First-principles data

- ordered YSb0.2P0.8 (Immm): LDA density of electronic states g(E) within roughly 0.2 eV on either side of the Fermi level 0.133 states/eV per atom
- CaPtGeSi2 (I4mm): HSE06 density of electronic states g(E) within roughly 0.2 eV on either side of the Fermi level 0.235 states/eV per atom
- BaSbAs (Amm2): rMS-RPBEl (remark: doubtful) density of electronic states g(E) within roughly 0.2 eV on either side of the Fermi level 0.283 states/eV per atom
- ZnGa7 (Fm-3m): PBEsol density of electronic states g(E) within roughly 0.2 eV on either side of the Fermi level 0.382 states/eV per atom
- TaNbCN (P-3m1), on the lattice of TaMoCN: HSE06 density of electronic states g(E) within roughly 0.2 eV on either side of the Fermi level 0.379 states/eV per atom
- PtCuSb2 (P-3m1), on the lattice of NiCuSb2: PBEsol density of electronic states g(E) within roughly 0.2 eV on either side of the Fermi level 0.333 states/eV per atom
- TaNbGe3As (Cm): AM05 density of electronic states g(E) within roughly 0.2 eV on either side of the Fermi level 0.566 states/eV per atom
- Ag5Al3 (Cmmm): PBEsol density of electronic states g(E) within roughly 0.2 eV on either side of the Fermi level 0.219 states/eV per atom
- Sn2GeC5 (Pm): PBEsol density of electronic states g(E) within roughly 0.2 eV on either side of the Fermi level 0.252 states/eV per atom
- molybdenum (Fddd): LAK density of electronic states g(E) within roughly 0.2 eV on either side of the Fermi level 0.653 states/eV per atom, average band velocity magnitude at EF 5.183 10⁵ m/s
- NaMgAu2In2 (P-3m1): r2SCAN+SOC density of electronic states g(E) within roughly 0.2 eV on either side of the Fermi level 0.282 states/eV per atom
- MgSc2Ti (P4/mmm): SCAN density of electronic states g(E) within roughly 0.2 eV on either side of the Fermi level 0.907 states/eV per atom, average band velocity magnitude at EF 2.220 10⁵ m/s
- In3Al2NAs4 (R3m): PBEsol density of electronic states g(E) within roughly 0.2 eV on either side of the Fermi level 0.107 states/eV per atom, Hill shear modulus 28.58 GPa, modulus of elasticity (Hill average) 75.30 GPa, stiffness matrix element C11 108.0 GPa, stiffness matrix element C12 49.96 GPa, stiffness matrix element C13 42.68 GPa
- RuRh2Pt (I-4m2): MS0 density of electronic states g(E) within roughly 0.2 eV on either side of the Fermi level 1.087 states/eV per atom, average band velocity magnitude at EF 4.736 10⁵ m/s
- Y3SiC (Pm-3m): HSE06 density of electronic states g(E) within roughly 0.2 eV on either side of the Fermi level 0.385 states/eV per atom, Hill shear modulus 71.81 GPa, modulus of elasticity (Hill average) 170.5 GPa, stiffness matrix element C11 211.8 GPa, stiffness matrix element C12 30.29 GPa, stiffness matrix element C44 61.36 GPa
- CuAu2PdIn (P3m1): LDA density of electronic states g(E) within roughly 0.2 eV on either side of the Fermi level 0.409 states/eV per atom
- SbRh3 (Pm-3m), -1.2% biaxial strain in the (001) plane: HSE06 density of electronic states g(E) within roughly 0.2 eV on either side of the Fermi level 0.252 states/eV per atom, average band velocity magnitude at EF 5.057 10⁵ m/s, energy relative to the unstrained structure 5.652 meV/atom, half-trace of the in-plane stress tensor (compression negative) -5.156 GPa
- ZrCo3Si2 (P6/mmm): AM05 density of electronic states g(E) within roughly 0.2 eV on either side of the Fermi level 0.610 states/eV per atom
- Sr2CaAu (P4mm): PBEsol+D3(BJ) density of electronic states g(E) within roughly 0.2 eV on either side of the Fermi level 0.896 states/eV per atom
- Sr2MnO2F2 (I4/mmm), on the lattice of Sr2CuO2F2: r2SCAN density of electronic states g(E) within roughly 0.2 eV on either side of the Fermi level 0.332 states/eV per atom, spin polarisation in the vicinity of the Fermi level -77.18 %, highest spin magnetic moment among all atomic sites 2.976 μ_B
- Pb4GeSn3 (Cm): HSE06 density of electronic states g(E) within roughly 0.2 eV on either side of the Fermi level 0.123 states/eV per atom
- Sr2IrGe (R3m): PBEsol density of electronic states g(E) within roughly 0.2 eV on either side of the Fermi level 0.883 states/eV per atom, average band velocity magnitude at EF 3.390 10⁵ m/s, Hill shear modulus 10.22 GPa, modulus of elasticity (Hill average) 27.45 GPa, stiffness matrix element C11 79.79 GPa, stiffness matrix element C12 41.24 GPa
- TiHfTaGe6 (P2), at 3 GPa: r2SCAN+rVV10 density of electronic states g(E) within roughly 0.2 eV on either side of the Fermi level 0.277 states/eV per atom
- IrAl3 (Cmcm): PBEsol density of electronic states g(E) within roughly 0.2 eV on either side of the Fermi level 0.221 states/eV per atom